First-principles data

ScMnPt2 (P4/mmm) by WC → ΔEf -0.80 eV atom⁻¹
CoPd2 (I4/mmm) by DFT-HSE06 (remark: doubtful: it includes the strain energy of another functional's geometry) → ΔEf -0.37 eV atom⁻¹
RbAg3S2 (C2/m) by WC (remark: doubtful: it includes the strain energy of another functional's geometry) → ΔEf -0.39 eV atom⁻¹
ordered Y2Te0.75Se0.25 (Amm2) by MACE-MPA-0 (machine-learned potential) → ΔEf -0.87 eV atom⁻¹
CdIn4P4S (R3m) by DFT-PBEsol → ΔEf -0.28 eV atom⁻¹
Ba4PtAu (C2/m) by SOGGA → ΔEf -0.48 eV atom⁻¹
KAg2PO4 (I-42m) by LAK (remark: doubtful: it includes the strain energy of another functional's geometry) → ΔEf -1.77 eV atom⁻¹
C7H6N4Se3 (P-1) by PET-MAD-S 1.6+D3(BJ) (machine-learned potential) → ΔEf 0.13 eV atom⁻¹
Sn2V2SSe7 (P3m1) by rev-vdW-DF2 → ΔEf -0.35 eV atom⁻¹
Rb2K2Zn2SiGe (Cm), Cm order with 50% unlike pairs by PET-MAD-S 1.6 (machine-learned potential) → ΔEf -0.15 eV atom⁻¹
Pt2Co3 (P-3m1) by DFT-PBEsol → ΔEf 0.40 eV atom⁻¹
NaCaSb (F-43m) by DFT-PBEsol → ΔEf -0.76 eV atom⁻¹